Computed values

DD-PBE0 on HSE06 geometries run on w-aluminium nitride, complex formed by an yttrium-for-aluminum substitution and a hafnium-for-aluminum substitution, charge -1, spin 1, about Cs symmetry, nucleus: Al with 4 N at 1.88 to 1.90 Å, 5.44 Å from the atom with the most spin, mean of 2 alike finished: aluminum-27 nuclear quadrupole coupling eQV_zz/h = 1.96 MHz, Voronoi atomic spin population ρ = 0.004 electrons
optB86b-vdW on r2SCAN geometries run on cubic cobalt disilicide (Fm-3m), indium interstitial defect (remark: not checked against measurements; it pushes an atom of Si off its site) finished: In defect formation energy (reference: elemental bulk In) = 3.29 eV
r²SCAN run on W_Ga near the a-HfO2/a-InGa3Zn2O8 interface, 0.9 Å into the amorphous InGa3Zn2O8 from interface 2, at a site bonded to 4 O (remark: one site in one model; one charge is only metastable; the glass itself may hold the carrier) finished: Et − Ev (+1/0), a-InGa3Zn2O8 = 2.43 eV
RPBE//rev-vdW-DF2 run on the reaction CH3CH2C* → CH3CHC* + H* on Al/Cu-terminated η2-CuAl(001) (axes b < c < a) (remark: not checked against measurements) finished: reaction energy at infinite separation of the adsorbed species = 0.27 eV
HSE06 on r2SCAN geometries run on InGaZnO4 in a low-density amorphous state at 5.24 g/cm³, hydroxyl's H at interstitial H (charge -1; with two electrons trapped on metals) (remark: such values missed their lab check, which had only other elements; a learned potential made the glass; some sites may ionize in a larger cell; some sites aren't minima in HSE06; most sites include a lasting rearrangement of the glass; most sites are probably less stable than at charge +1) finished: ²H C_Q magnitude (mean of 34 sites) = 0.267 MHz, minimum magnitude of the ²H quadrupolar coupling constant C_Q over 34 sites = 0.168 MHz, upper end of the range of ²H C_Q magnitudes at 34 sites = 0.319 MHz, SD (1σ) of abs(C_Q) for ²H over 34 sites = 0.042 MHz
DD-RSH-CAM run on tetragonal barium metatitanate (P4mm), magnesium-for-barium substitution (remark: the perfect host is probably unstable at 0 K; this charge state isn't settled) finished: nearest-neighbour Mg–O distance, charge state +4 = 1.99 angstrom, magnitude of the Mg displacement from its lattice site for defect charge +4 = 0.88 angstrom
G0W0@ωB97X-D3(BJ)//ωB97X-D3(BJ) run on gaseous SiFClBr2, name: dibromochlorofluorosilane finished: ionization energy of occupied level 1, counted from the highest, degenerate levels grouped = 11.3 eV, ionization energy of occupied level 2, counted from the highest, degenerate levels grouped = 11.5 eV, ionization energy of occupied level 3, counted from the highest, degenerate levels grouped = 11.8 eV, ionization energy of occupied level 4, counted from the highest, degenerate levels grouped = 12.2 eV, ionization energy of occupied level 5, counted from the highest, degenerate levels grouped = 12.7 eV, ionization energy of occupied level 6, counted from the highest, degenerate levels grouped = 13.1 eV
r2SCAN molecular dynamics run on bare HfN(100), recoil ejection of Hf from the surface, kick along the outward normal to the Hf atom, which has 5 Hf-N bonds to the surface and lies 0.14 Å below the highest atom, 0.82 nm² cell at 0 K, one trajectory after a recoil of 10.5 eV finished: surface-normal KE of Hf (t = 16.08 fs) = 9.69 eV, surface-normal KE of Hf (t = 32.89 fs) = 8.03 eV, surface-normal KE of Hf (t = 49.74 fs) = 5.69 eV, surface-normal KE of Hf (t = 72.19 fs) = 3.38 eV, surface-normal KE of Hf (t = 103.07 fs) = 2.30 eV, surface-normal KE of Hf (t = 136.75 fs) = 1.61 eV
DD-PBE0 on HSE06 geometries run on 4H-carborundum, complex formed by a phosphorus-for-carbon substitution and a magnesium-for-silicon substitution, 4H polytype, charge +2, spin 3/2, on the quasi-cubic site of C and the quasi-cubic site of Si, about C3v symmetry, nucleus: Mg with 4 C at 2.09 to 2.36 Å and 1 P at 2.39 Å, part of the defect, 2.09 Å from the atom with the most spin (remark: the isotropic part lacks core polarization) finished: isotropic part of the ²⁵Mg hyperfine tensor = -4.40 MHz, b(²⁵Mg) = (A∥ − a)/2 = 1.07 MHz
DD-PBE0 on HSE06 geometries run on alpha-gallium mononitride, complex formed by a germanium-for-gallium substitution and an iron-for-gallium substitution, charge 0, spin 2, about C1 symmetry, nucleus: Ga with 4 N at 1.92 to 1.96 Å, 3.15 Å from the atom with the most spin, the higher in isotropic coupling's size of 2 such finished: ⁶⁹Ga nuclear quadrupole coupling eQV_zz/h = -8.16 MHz, Voronoi atomic spin population ρ = 0.007 electrons
r²SCAN run on hexagonal zinc monoxide (P6_3mc), N substituting for O at an a-type threading edge dislocation (TED), Burgers vector 1/3⟨11-20⟩, line along [0001], glide plane (1-100), core structure: 8 ring, one defect per 10.4 Å of line finished: N nearest-neighbour distance at the dislocation core (q = -1) = 2.01 angstrom, Löwdin charge on N at the dislocation core in charge state -1 = -1.60 e, lowest-energy site to core center distance (q = -1) = 2.1 angstrom, excess Voronoi volume, in the undecorated dislocation core, of the lowest-energy site for defect charge -1 = 8.7 %
CCSD(T)//ωB97X-D3(BJ) run on gas-phase proton-transfer reaction Al(CH3)2I + HI → Al(CH3)I2 + CH4 finished: reaction enthalpy ΔHr (298 K) = -147.1 kJ/mol